We ran rev-vdW-DF2 on a freestanding sheet of monoclinic SnGeSeTe in Pm (1-layer-thick film) and found that its cleavage energy E<sub>cl</sub> is 0.54 J m-2.
We ran revPBE on V<sub>Hf</sub><sup>0</sup> in rhombohedral HfZrC<sub>2</sub> in R-3m (relative to the pure elements, supercell of 28 atoms) (remark: doubtful: it includes the strain energy of another functional's geometry) and found that its formation enthalpy is 9.01 eV.
We ran PBE+D3(BJ) on V<sub>Pt</sub><sup>0</sup> in trigonal TiPtS<sub>4</sub> in P-3m1 (24-atom supercell) and found that its density of states N(E) averaged over approximately E<sub>F</sub> ± 0.4 eV is 0.391 states/eV per atom.
We ran PBE on the orthorhombic TaWMo<sub>2</sub>(010) surface in Cmm2 (11.4 Å slab) and found that its specific surface energy is 2.83 J m-2.
When the monoclinic In<sub>2</sub>Ga<sub>2</sub>PAs<sub>3</sub>(010) surface in Cm (4.1 Å slab) is calculated with PBEsol, the ionization potential is 5.28 eV.
We ran AM05 on Mg<sub>In</sub> in monoclinic InGa<sub>2</sub>P<sub>3</sub> in Cm (-3.6% biaxial strain in the (11-20) plane (cubic {110}), 25% Mg substitution) and found that its theoretical widest DOS gap near the Fermi level E<sub>F</sub> is 0.785 eV and its theoretical energy gap between occupied and unoccupied states is 0.000 eV.
When a freestanding sheet of monoclinic CdZnCl<sub>2</sub>Br<sub>2</sub> in Cm (1-layer-thick film) is calculated with SCAN, the effective mass of electrons is 0.41 m₀.
When tetragonal LaFePtSi<sub>2</sub> in I-4m2 is calculated with PBE, the unit cell dimension a is 4.088 Å, the c lattice constant is 10.31 Å, the density is 8.596 g/cm^3, the ⟨d<sub>NN</sub>⟩ is 2.556 Å and the shortest interatomic contact is 2.401 Å.
We ran PBE on the tetragonal WGeSi(100) surface in P4/nmm (9.8 Å slab) (remark: doubtful: it includes the strain energy of another functional's geometry) and found that its specific surface energy is 2.21 J m-2.
We ran PBE+D3 on V<sub>P</sub><sup>0</sup> (site 1 of 2) in monoclinic Al<sub>5</sub>P<sub>4</sub>As in Cm (30-atom supercell) and found that its total spin magnetic moment of the cell is 1 μB and its maximum atom-resolved spin moment is 0.182 μB.
We ran LDA on a sheet of PdNb2O3S3 in Cm (2 layers) and found that its density of states N(E) averaged over approximately E<sub>F</sub> ± 0.2 eV is 0.130 states/eV per atom.
We ran PBEsol on the orthorhombic Ta<sub>2</sub>V(001) surface in Fmmm (13.3 Å slab) and found that its electron work function is 4.88 eV.